Computed values

Hf3CN2 [C2/m], neutral Hf monovacancy (V(Hf)) (site 1 of 2), 30-atom supercell | r2SCAN meta-GGA | D(E) averaged from about 0.4 eV below to about 0.4 eV above E_F: 0.199 states/eV per atom
stishovite (SiO2) [P4_2/mnm], (001) face, 6.7 Å thin film | GGA-PBEsol | electron affinity: 4.48 eV [experiment: SiO2 (phase not stated): electron affinity = 0.9 eV]
NiSi(010) [Pmmn], 11.4 Å thin film | vdW-DF-cx | D(E) averaged from about 0.2 eV below to about 0.2 eV above E_F: 0.349 states/eV per atom
SnPb2S3(100) [Immm], 8.3 Å thin film | GGA-PBEsol | electron affinity: 3.48 eV
Cd5S4Se [R3m], (11-20) surface, 8.3 Å film | PET-OMAD-S (machine-learned potential) | surface energy σ: 0.39 J m-2
GaAl2PAs2(11-20) [P3m1], 4.0 Å thin film | PET-MAD-S 1.6 (machine-learned potential) | surface energy σ: 0.68 J m-2
Ti2RuAl(110) [P4/mmm], 8.8 Å thin film | GGA-PBEsol | surface energy σ: 2.02 J m-2
WSSe [R3m], atomically thin sheet, layer number N = 1 | DFT-LDA | cleavage energy: 0.22 J m-2